Relaxed structures from a DFT study of the gas-phase abstraction Sc(Me-amd)3 + H → Sc(CH3NC(CH2)NCH3)(Me-amd)2 + H2; Me-amd: N,N'-dimethylacetamidinate

They can include metastable forms and fragments. Learned potentials proposed many of the starting structures.

The reactants' complex (12 C, 28 H, 6 N and 1 Sc atoms, doublet), relaxed in ωB97X-D3(BJ):
47
pbc="F F F"
Sc 0.055 0.289 -0.087
C -0.201 3.126 1.802
H -1.053 3.773 2.085
H 0.365 3.655 1.021
H 0.462 3.036 2.682
N -0.629 1.848 1.281
C -1.201 0.937 2.058
C -1.498 1.181 3.517
H -2.3 0.527 3.882
H -0.592 0.976 4.111
H -1.783 2.227 3.693
N -1.425 -0.228 1.453
C -1.897 -1.382 2.183
H -2.928 -1.254 2.563
H -1.254 -1.647 3.044
H -1.909 -2.248 1.504
C 2.115 -1.839 1.637
H 2.955 -1.697 2.343
H 1.248 -2.164 2.232
H 2.383 -2.677 0.965
N 1.767 -0.628 0.933
C 2.59 -0.076 0.046
C 3.971 -0.611 -0.25
H 4.66 0.202 -0.518
H 4.385 -1.161 0.605
H 3.917 -1.301 -1.107
N 2.064 0.95 -0.614
C 2.762 1.582 -1.71
H 3.091 0.868 -2.487
H 2.083 2.299 -2.195
H 3.652 2.148 -1.375
C -0.54 -2.801 -1.459
H 0.148 -3.239 -0.72
H -0.296 -3.255 -2.438
H -1.563 -3.128 -1.189
N -0.379 -1.366 -1.453
C -1.173 -0.58 -2.175
C -2.223 -1.13 -3.109
H -1.854 -2.024 -3.63
H -2.537 -0.388 -3.853
H -3.109 -1.425 -2.523
N -1.002 0.718 -1.949
C -1.836 1.723 -2.567
H -1.58 2.704 -2.14
H -1.679 1.79 -3.66
H -2.915 1.562 -2.387
H -3.318 0.125 -0.049
